Simulation summary

| compound | system | functional | remark | result |
|---|---|---|---|---|
| elementary step CH3F* + * → CH3* + F* on tetragonal MoSi2(112) with Si termination | - | harmonic transition-state theory on optB88-vdW//rev-vdW-DF2 | the same calculation in rev-vdW-DF2 missed its lab check on barriers; a structure isn't fully relaxed | log10 of the forward rate coefficient in s⁻¹ at 200 °C 7.7; log10 of the forward rate coefficient in s⁻¹ at 300 °C 8.5; log10 of the forward rate coefficient in s⁻¹ at 400 °C 9.0; log10 of the reverse rate constant in s⁻¹ at 300 °C, per site at unit coverages -16.7; log10 of the reactive sticking probability at 300 °C -3.5 |
| reaction Ru(acac)2(CO)2* → Ru(CH3C(O)CHC(CH2)O)(acac)(CO)2* + H* on Ru(0001) precovered with 12.6 Si per nm² | 1.59 nm² cell, acac: acetylacetonate | harmonic transition-state theory on optB88-vdW//rev-vdW-DF2 | the same calculation in rev-vdW-DF2 missed its lab check on clean surfaces' barriers; the surface itself rearranges; an adsorbed state may be short-lived; the layer has a lower arrangement that the search missed; the barrier may be far too high, as the path may not begin at the reactant's lowest pose; the layer rearranges into a lower form than its reference; the search may have missed a lower arrangement of the layer; only an estimate, as no saddle converged; may be too fast, as any rise to the separated fragments isn't counted | log10 of the forward rate coefficient in s⁻¹ at 200 °C 4.7; log10 of the forward rate coefficient in s⁻¹ at 300 °C 5.7; log10 of the forward rate coefficient in s⁻¹ at 400 °C 6.3 |
| HCN(a) → CN(a) + H(a) on the W(110) facet | - | harmonic transition-state theory on rev-vdW-DF2 | this method missed its lab check on barriers | log10 of the forward rate coefficient in s⁻¹ at 200 °C 2.1; log10 of the forward rate coefficient in s⁻¹ at 300 °C 4.1; log10 of the forward rate coefficient in s⁻¹ at 400 °C 5.5; log10 of the reverse rate constant in s⁻¹ at 300 °C, per site at unit coverages 2.7; log10 of the reactive sticking probability at 300 °C 0.0 |
| cyclo[C(CHCH2)CHCHCHCH]_ad + O_ad → cyclo[C(CHCH)CHCHCHCH]_ad + OH_ad on the (110) surface of Mo | - | harmonic transition-state theory on RPBE//rev-vdW-DF2 | - | log10 of the forward rate coefficient in s⁻¹ per surface site at 200 °C, for unit coverages of the reactants -0.7; log10 of the forward rate coefficient in s⁻¹ per surface site at 300 °C, for unit coverages of the reactants 1.7; log10 of the forward rate coefficient in s⁻¹ per surface site at 400 °C, for unit coverages of the reactants 3.3; log10 of the reverse rate constant in s⁻¹ at 300 °C, per site at unit coverages 8.1 |
| Rh(CH2CHCH2)2(a) → Rh(CH2CHCH2)(CH2CHCH)(a) + H(a) on the Rh(211) facet | - | harmonic transition-state theory on optB88-vdW//rev-vdW-DF2 | the same calculation in rev-vdW-DF2 missed its lab check on barriers | log10 of the forward rate coefficient in s⁻¹ at 200 °C 8.3; log10 of the forward rate coefficient in s⁻¹ at 300 °C 9.2; log10 of the forward rate coefficient in s⁻¹ at 400 °C 9.8; log10 of the reverse rate constant in s⁻¹ at 300 °C, per site at unit coverages 6.5 |
| conversion of adsorbed CH3CH2OH and adsorbed chlorine into adsorbed CH3CH2O and adsorbed HCl on Ir(111) | - | harmonic transition-state theory on rev-vdW-DF2 | this method missed its lab check on barriers | log10 of the forward rate coefficient in s⁻¹ per surface site at 200 °C, for unit coverages of the reactants 1.0; log10 of the forward rate coefficient in s⁻¹ per surface site at 300 °C, for unit coverages of the reactants 3.3; log10 of the forward rate coefficient in s⁻¹ per surface site at 400 °C, for unit coverages of the reactants 4.9; log10 of the reverse rate constant in s⁻¹ at 300 °C, per site at unit coverages 12.2 |
| reaction Ti(N(CH3)2)2* + H* → Ti(N(CH3)2)* + HN(CH3)2* on Al-terminated γ-TiAl(110) | - | harmonic transition-state theory on optB88-vdW//rev-vdW-DF2 | the same calculation in rev-vdW-DF2 missed its lab check on barriers; the saddle is only one stage's, and another may be higher; DFT didn't follow the whole path | log10 of the forward rate coefficient in s⁻¹ per surface site at 200 °C, for unit coverages of the reactants -4.5; log10 of the forward rate coefficient in s⁻¹ per surface site at 300 °C, for unit coverages of the reactants -1.2; log10 of the forward rate coefficient in s⁻¹ per surface site at 400 °C, for unit coverages of the reactants 1.1; log10 of the reverse rate constant in s⁻¹ at 300 °C, per site at unit coverages 10.0 |
| reaction Ni(Me-amd)* → Ni(CH3NC(CH3)NCH2)* + H* on Al/Ni-terminated NiAl(110) | Me-amd: N,N'-dimethylacetamidinate | harmonic transition-state theory on r²SCAN+rVV10//rev-vdW-DF2 | the same calculation in rev-vdW-DF2 missed its lab check on barriers | log10 of the forward rate coefficient in s⁻¹ at 200 °C 3.2; log10 of the forward rate coefficient in s⁻¹ at 300 °C 4.9; log10 of the forward rate coefficient in s⁻¹ at 400 °C 6.1; log10 of the reverse rate constant in s⁻¹ at 300 °C, per site at unit coverages 6.0 |